At the binary-encounter-Bethe (BEB) theory on Hartree-Fock orbitals with an ωB97M-V threshold level, gaseous RhCp(C2Me2)(CO) (name: (2-butyne)(carbonyl)(cyclopentadienyl)rhodium) (remark: not checked against measurements; Hartree-Fock's electronic state may differ from DFT's) shows an electron collisional ionisation rate coefficient in a Maxwellian plasma with kT_e = 2 eV of 1.3e-15 m³/s, an electron collisional ionisation rate coefficient in a Maxwellian plasma with kT_e = 3 eV of 7.6e-15 m³/s, an electron collisional ionisation rate coefficient in a Maxwellian plasma with kT_e = 5 eV of 4.1e-14 m³/s and an electron collisional ionisation rate coefficient in a Maxwellian plasma with kT_e = 10 eV of 2e-13 m³/s. At the binary-encounter-Bethe (BEB) theory on Hartree-Fock orbitals with an ωB97M-V threshold level, gaseous Te(SiMe3) (name: (trimethylsilyl)tellurium) (remark: not checked against measurements) shows an electron collisional ionisation rate coefficient in a Maxwellian plasma with kT_e = 2 eV of 9.3e-16 m³/s, an electron collisional ionisation rate coefficient in a Maxwellian plasma with kT_e = 3 eV of 5.9e-15 m³/s, an electron collisional ionisation rate coefficient in a Maxwellian plasma with kT_e = 5 eV of 3.1e-14 m³/s and an electron collisional ionisation rate coefficient in a Maxwellian plasma with kT_e = 10 eV of 1.4e-13 m³/s. According to binary-encounter-Bethe (BEB) theory on Hartree-Fock orbitals with an ωB97M-V threshold, gaseous CoBr3 (name: cobalt tribromide) (remark: not checked against measurements; Hartree-Fock's electronic state may differ from DFT's) has an electron collisional ionisation rate coefficient in a Maxwellian plasma with kT_e = 2 eV of 2.9e-16 m³/s, an electron collisional ionisation rate coefficient in a Maxwellian plasma with kT_e = 3 eV of 2.8e-15 m³/s, an electron collisional ionisation rate coefficient in a Maxwellian plasma with kT_e = 5 eV of 2e-14 m³/s and an electron collisional ionisation rate coefficient in a Maxwellian plasma with kT_e = 10 eV of 1e-13 m³/s. At the binary-encounter-Bethe (BEB) theory on Hartree-Fock orbitals with an ωB97M-V threshold level, gaseous Al(O2CH) (name: (formato)aluminium) (remark: not checked against measurements) shows an electron collisional ionisation rate coefficient in a Maxwellian plasma with kT_e = 2 eV of 4.5e-16 m³/s, an electron collisional ionisation rate coefficient in a Maxwellian plasma with kT_e = 3 eV of 2.6e-15 m³/s, an electron collisional ionisation rate coefficient in a Maxwellian plasma with kT_e = 5 eV of 1.3e-14 m³/s and an electron collisional ionisation rate coefficient in a Maxwellian plasma with kT_e = 10 eV of 5.6e-14 m³/s. At the binary-encounter-Bethe (BEB) theory on Hartree-Fock orbitals with an ωB97M-V threshold level, gaseous SiH2I (name: iodosilyl radical) (remark: not checked against measurements) shows an electron collisional ionisation rate coefficient in a Maxwellian plasma with kT_e = 2 eV of 5.5e-16 m³/s, an electron collisional ionisation rate coefficient in a Maxwellian plasma with kT_e = 3 eV of 3.7e-15 m³/s, an electron collisional ionisation rate coefficient in a Maxwellian plasma with kT_e = 5 eV of 2e-14 m³/s and an electron collisional ionisation rate coefficient in a Maxwellian plasma with kT_e = 10 eV of 8.6e-14 m³/s. At the binary-encounter-Bethe (BEB) theory on Hartree-Fock orbitals with an ωB97M-V threshold level, gaseous Cu(N2) (name: (dinitrogen)copper) (remark: not checked against measurements; Hartree-Fock's electronic state may differ from DFT's) shows an electron collisional ionisation rate coefficient in a Maxwellian plasma with kT_e = 2 eV of 5.6e-16 m³/s, an electron collisional ionisation rate coefficient in a Maxwellian plasma with kT_e = 3 eV of 2.8e-15 m³/s, an electron collisional ionisation rate coefficient in a Maxwellian plasma with kT_e = 5 eV of 1.2e-14 m³/s and an electron collisional ionisation rate coefficient in a Maxwellian plasma with kT_e = 10 eV of 4.8e-14 m³/s. According to binary-encounter-Bethe (BEB) theory on Hartree-Fock orbitals with an ωB97M-V threshold, gaseous PhNO2 (name: nitrobenzene) (remark: not checked against measurements) has an electron collisional ionisation rate coefficient in a Maxwellian plasma with kT_e = 2 eV of 2.7e-16 m³/s, an electron collisional ionisation rate coefficient in a Maxwellian plasma with kT_e = 3 eV of 2.3e-15 m³/s, an electron collisional ionisation rate coefficient in a Maxwellian plasma with kT_e = 5 eV of 1.6e-14 m³/s and an electron collisional ionisation rate coefficient in a Maxwellian plasma with kT_e = 10 eV of 8.9e-14 m³/s. According to binary-encounter-Bethe (BEB) theory on Hartree-Fock orbitals with an ωB97M-V threshold, gaseous MoO2(NMe2)2 (name: bis(dimethylamido)dioxomolybdenum) (remark: not checked against measurements; Hartree-Fock's electronic state may differ from DFT's) has an electron collisional ionisation rate coefficient in a Maxwellian plasma with kT_e = 2 eV of 4.5e-16 m³/s, an electron collisional ionisation rate coefficient in a Maxwellian plasma with kT_e = 3 eV of 3.3e-15 m³/s, an electron collisional ionisation rate coefficient in a Maxwellian plasma with kT_e = 5 eV of 2.2e-14 m³/s and an electron collisional ionisation rate coefficient in a Maxwellian plasma with kT_e = 10 eV of 1.3e-13 m³/s. At the binary-encounter-Bethe (BEB) theory on Hartree-Fock orbitals with an ωB97M-V threshold level, gaseous AlH2 (name: aluminium dihydride) (remark: not checked against measurements) shows an electron collisional ionisation rate coefficient in a Maxwellian plasma with kT_e = 2 eV of 5.4e-16 m³/s, an electron collisional ionisation rate coefficient in a Maxwellian plasma with kT_e = 3 eV of 2.9e-15 m³/s, an electron collisional ionisation rate coefficient in a Maxwellian plasma with kT_e = 5 eV of 1.3e-14 m³/s and an electron collisional ionisation rate coefficient in a Maxwellian plasma with kT_e = 10 eV of 4.9e-14 m³/s. At the binary-encounter-Bethe (BEB) theory on Hartree-Fock orbitals with an ωB97M-V threshold level, gaseous SiI4 (name: silicon tetraiodide) (remark: not checked against measurements) shows an electron collisional ionisation rate coefficient in a Maxwellian plasma with kT_e = 2 eV of 1.2e-15 m³/s, an electron collisional ionisation rate coefficient in a Maxwellian plasma with kT_e = 3 eV of 8.7e-15 m³/s, an electron collisional ionisation rate coefficient in a Maxwellian plasma with kT_e = 5 eV of 4.9e-14 m³/s and an electron collisional ionisation rate coefficient in a Maxwellian plasma with kT_e = 10 eV of 2.1e-13 m³/s. According to binary-encounter-Bethe (BEB) theory on Hartree-Fock orbitals with an ωB97M-V threshold, gaseous Ga(SMe)3 (name: tris(methanethiolato)gallium) (remark: not checked against measurements) has an electron collisional ionisation rate coefficient in a Maxwellian plasma with kT_e = 2 eV of 9.3e-16 m³/s, an electron collisional ionisation rate coefficient in a Maxwellian plasma with kT_e = 3 eV of 6.5e-15 m³/s, an electron collisional ionisation rate coefficient in a Maxwellian plasma with kT_e = 5 eV of 3.7e-14 m³/s and an electron collisional ionisation rate coefficient in a Maxwellian plasma with kT_e = 10 eV of 1.7e-13 m³/s. At the binary-encounter-Bethe (BEB) theory on Hartree-Fock orbitals with an ωB97M-V threshold level, gaseous MoOCl2 (name: dichlorooxomolybdenum) (remark: not checked against measurements; Hartree-Fock's electronic state may differ from DFT's) shows an electron collisional ionisation rate coefficient in a Maxwellian plasma with kT_e = 2 eV of 1.6e-16 m³/s, an electron collisional ionisation rate coefficient in a Maxwellian plasma with kT_e = 3 eV of 1.6e-15 m³/s, an electron collisional ionisation rate coefficient in a Maxwellian plasma with kT_e = 5 eV of 1.2e-14 m³/s and an electron collisional ionisation rate coefficient in a Maxwellian plasma with kT_e = 10 eV of 7.1e-14 m³/s.